Simulation summary

At the PBEsol level, a K atom occupying a Sr lattice site (K(Sr)) (next to 4 Ag and 3 Ga) in Sr2AgGa (Amm2) (substitution level 1/12) shows a substitution energy of 0.93 eV. According to HSE06, a Sn atom occupying a Si lattice site (Sn(Si)) (next to 6 Ni and 2 Si) in PtNi3Si4 (P21/m) (substitution level 1/16) has a substitution energy of 0.93 eV. At the HSE06 level, a Cd atom occupying an In lattice site (Cd(In)) in B1 indium mononitride (substitution level 1/16) shows a substitution energy of 1.95 eV. At the rVV10 level, a Bi atom occupying a Te lattice site (Bi(Te)) (next to 1 V and 2 Zr) in Zr3VTe8 (R-3m) (substitution level 1/16) shows a substitution energy of 1.31 eV. At the PET-OMat-S (machine-learned potential) level, a Cd atom occupying a Hg lattice site (Cd(Hg)) (site 2 of 4) in Hg4BiS2Cl5 (P21) (substitution level 1/8) shows a substitution energy of -0.95 eV. According to PBEsol, a Pt atom occupying an Ag lattice site (Pt(Ag)) in stannite AZTS (substitution level 1/8) has a substitution energy of 1.06 eV. According to PET-OMat-S (machine-learned potential), Ga substituting for Si (site 1 of 3) in ZrTi2Pt3Si3 (P3m1) (1 in 12) has a substitution energy of 0.28 eV. At the rev-vdW-DF2 level, O substituting for Se (site 2 of 2) in 4Hb-TaSe2 (P63/mmc) (1 in 24) shows a substitution energy of -2.07 eV. At the LDA level, an Al atom occupying a Hg lattice site (Al(Hg)) (site 2 of 2) in CdHg4Te5 (Cm) (substitution level 1/12) (remark: doubtful) shows a substitution energy of -0.08 eV. According to r2SCAN, Zn substituting for Fe (next to 4 Fe and 4 Si) in Fe3Si (Fm-3m) (1 in 24) (remark: doubtful) has a substitution energy of 0.51 eV. According to vdW-DF-C09, an In atom occupying a Tl lattice site (In(Tl)) in PdAgTl2Cl6 (I4/m) (substitution level 1/6) (remark: doubtful: it includes the strain energy of another functional's geometry) has a substitution energy of 0.43 eV. According to BEEF-vdW, a Ni atom occupying a Ti lattice site (Ni(Ti)) in TiAu4 (C2/m) (substitution level 1/6) (remark: doubtful: it includes the strain energy of another functional's geometry) has a substitution energy of 1.51 eV. At the r2SCAN level, Sb substituting for Ge in Mg3IrGa3Ge2 (P31m) (1 in 6) shows a substitution energy of -0.03 eV. According to r2SCAN, a C atom occupying a N lattice site (C(N)) (site 3 of 6) in Sc4In3AlN8 (Pmm2) (substitution level 1/16) has a substitution energy of 3.89 eV. At the PET-OMat-S (machine-learned potential) level, S substituting for Te (next to 3 Cr and 1 Mn) in Cr3Mn3Te8 (R-3m) (1 in 16) shows a substitution energy of -0.56 eV. According to r2SCAN, F substituting for O (3-fold site) in InMn2GaO6 (R3) (1 in 24) has a substitution energy of -0.67 eV. At the HSE06 level, a Sr atom occupying a Ba lattice site (Sr(Ba)) in BaCaPtAl (R3m) (substitution level 1/7) shows a substitution energy of -0.13 eV. According to PBEsol, a S atom occupying a Br lattice site (S(Br)) (next to 3 Na and 3 Sn) in a sheet of NaSnBr3 (sodium tin tribromide) (substitution level 1/12) has a substitution energy of 1.67 eV. According to PET-OMat-S (machine-learned potential), a Cu atom occupying a Pt lattice site (Cu(Pt)) in ZrPtSi (P63mc) (substitution level 1/12) has a substitution energy of 1.42 eV. According to PET-OMat-S (machine-learned potential), a Mn atom occupying an Ag lattice site (Mn(Ag)) in Ba2RhAgN (P4/mmm) (substitution level 1/6) has a substitution energy of 2.20 eV. According to MACE-MPA-0 (machine-learned potential), a Na atom occupying a Ca lattice site (Na(Ca)) in Ca2Zn3InGa4 (C222) (substitution level 1/6) has a substitution energy of 1.26 eV. According to PBEsol, S substituting for P in In4N2PAs (P-42m) (1 in 4) has a substitution energy of -1.19 eV. At the optB86b-vdW level, a La atom occupying a Ba lattice site (La(Ba)) in BaMgB2O5 (C2) (substitution level 1/6) (remark: doubtful: it includes the strain energy of another functional's geometry) shows a substitution energy of 1.49 eV. At the r2SCAN level, a Pb atom occupying an In lattice site (Pb(In)) (site 1 of 3) in In3Ga3As2Sb4 (P3m1) (substitution level 1/9) (remark: doubtful) shows a substitution energy of 1.02 eV.